DFT results

AlN, Ge_Al-Ge_Al complex, charge -1, spin 1/2, about Cs symmetry, nucleus: N with 3 Al at 1.87 to 1.91 Å and 1 Ge at 2.01 Å, 2.01 Å from the atom with the most spin, mean of 2 alike by PBEsol on HSE06 geometries (remark: this charge is never the stable one) -> ¹⁴N Fermi contact hyperfine constant 62.1 MHz, ¹⁴N anisotropic hyperfine constant b (A∥ = a + 2b) 4.18 MHz, CQ(¹⁴N) 1.38 MHz, atomic spin population (Voronoi partitioning) 0.107 electrons